{"compound": "La/W co-doped tetragonal Hf0.5Zr0.5O2 (P42/nmc) with 6.25% La and 3.12% W on the cation sites", "system": "σ = 0, single SQS configuration, Zr15Hf14La2WO64", "method": "DFT (LDA)", "remark": "the same calculation in r2SCAN+rVV10 missed its lab check", "relative energy (polar Pca2_1 phase = 0) [meV per formula unit]": 0.1}
{"compound": "monoclinic (P21/c) Hf0.25Zr0.75O2 with Al on 12.5% of the cation sites and compensating vacancies on 3.12% of the O sites", "system": "stress-free, one quasi-random Zr21Hf7Al4O62 cell", "method": "DFT-PBEsol", "remark": "not checked against measurements; a more distorted form of the stress-free polar phase is lower", "relative energy (polar Pca2_1 phase = 0) [meV per formula unit]": -54.9}
{"compound": "K-doped antipolar orthorhombic Pbca ZrO2 with 6.25% K on the cation sites and 4.69% charge-compensating O vacancies on the O sites", "system": "σ = 0, single SQS configuration, Zr30K2O61", "method": "HSE06 on r2SCAN+rVV10 geometries", "remark": "not checked against measurements; a more distorted form of the stress-free polar phase is lower", "relative energy (polar Pca2_1 phase = 0) [meV per formula unit]": -19.6}
{"compound": "non-polar orthorhombic (Pbcn) HfO2 with Se on 3.12% of the anion sites", "system": "Hf32O62Se2 supercell, zero stress", "method": "DFT-PBEsol", "remark": "not checked against measurements", "relative energy (polar Pca2_1 phase = 0) [meV per formula unit]": 16.7}
{"compound": "anion-site Se-doped P21/c monoclinic Hf0.5Zr0.5O2 at 6.25% of anion sites", "system": "σ = 0, single SQS configuration, Hf16Zr16O60Se4", "method": "r2SCAN+rVV10", "remark": "not checked against measurements", "relative energy (polar Pca2_1 phase = 0) [meV per formula unit]": -75.0}
{"compound": "Sc/H co-substituted tetragonal HfO2 of space group P42/nmc, with Sc on 6.25% of cation sites and H on 3.12% of anion sites", "system": "σ = 0, single SQS configuration, Hf30Sc2O62H2", "method": "DFT (LDA)", "remark": "the same calculation in r2SCAN+rVV10 missed its lab check", "relative energy (polar Pca2_1 phase = 0) [meV per formula unit]": 58.1}
{"compound": "non-polar orthorhombic (Pbcn) HfO2 with Al on 9.38% of the cation sites and V on 9.38% of the cation sites", "system": "stress-free, one quasi-random Hf26Al3V3O64 cell", "method": "DFT-PBEsol", "remark": "not checked against measurements", "relative energy (polar Pca2_1 phase = 0) [meV per formula unit]": -9.2}
{"compound": "La/V co-doped tetragonal ZrO2 (P42/nmc) with 9.38% La and 9.38% V on the cation sites", "system": "σ = 0, single SQS configuration, Zr26La3V3O64", "method": "DFT-PBEsol", "remark": "the same calculation in r2SCAN+rVV10 missed its lab check; the polar phase is strongly distorted; the tetragonal cell is distorted, and is tetragonal only on average", "relative energy (polar Pca2_1 phase = 0) [meV per formula unit]": -42.5}
{"compound": "HfO2 in the tetragonal P42/nmc phase with S at an anion-site fraction of 6.25%", "system": "Hf32O60S4 supercell, zero stress", "method": "DFT-PBEsol", "remark": "the same calculation in r2SCAN+rVV10 missed its lab check; the tetragonal cell is distorted, and is tetragonal only on average", "relative energy (polar Pca2_1 phase = 0) [meV per formula unit]": 49.7}
{"compound": "monoclinic (P21/c) Hf0.5Zr0.5O2 with Ho on 12.5% of the cation sites and compensating vacancies on 3.12% of the O sites", "system": "stress-free, one quasi-random Hf14Zr14Ho4O62 cell", "method": "DFT (r2SCAN)", "remark": "not checked against measurements", "relative energy (polar Pca2_1 phase = 0) [meV per formula unit]": -29.4}
{"compound": "Ga-doped m-Hf0.75Zr0.25O2 (P21/c), 6.25 cat% Ga, with 1.56% compensating O vacancies", "system": "σ = 0, single SQS configuration, Hf23Zr7Ga2O63", "method": "DFT-PBEsol", "remark": "not checked against measurements", "relative energy (polar Pca2_1 phase = 0) [meV per formula unit]": -54.5}
{"compound": "antipolar orthorhombic (Pbca) Hf0.5Zr0.5O2 with Si on 6.25% of the cation sites and uncompensated vacancies on 1.56% of the O sites", "system": "stress-free, one quasi-random Hf15Zr15Si2O63 cell", "method": "r2SCAN+rVV10", "remark": "not checked against measurements", "relative energy (polar Pca2_1 phase = 0) [meV per formula unit]": 22.2}
{"compound": "co-substituted antipolar Pbca-ZrO2 with La at a cation fraction of 6.25% and H at an anion fraction of 3.12%", "system": "σ = 0, single SQS configuration, Zr30La2O62H2", "method": "DFT-PBEsol", "remark": "not checked against measurements", "relative energy (polar Pca2_1 phase = 0) [meV per formula unit]": -5.0}
{"compound": "monoclinic (P21/c) Hf0.5Zr0.5O2 with Ba on 3.12% of the cation sites and W on 3.12% of the cation sites", "system": "stress-free, one quasi-random Hf15Zr15BaWO64 cell", "method": "DFT (r2SCAN)", "remark": "not checked against measurements", "relative energy (polar Pca2_1 phase = 0) [meV per formula unit]": -39.8}
{"compound": "Sc-doped m-Hf0.75Zr0.25O2 (P21/c), 12.5 cat% Sc, with 3.12% compensating O vacancies", "system": "σ = 0, single SQS configuration, Hf21Zr7Sc4O62", "method": "DFT (r2SCAN)", "remark": "not checked against measurements", "relative energy (polar Pca2_1 phase = 0) [meV per formula unit]": -54.3}
{"compound": "antipolar orthorhombic (Pbca) Hf0.5Zr0.5O2 with Al on 3.12% of the cation sites and H on 1.56% of the anion sites", "system": "stress-free, one quasi-random Zr16Hf15AlO63H cell", "method": "DFT (r2SCAN)", "remark": "not checked against measurements", "relative energy (polar Pca2_1 phase = 0) [meV per formula unit]": -5.1}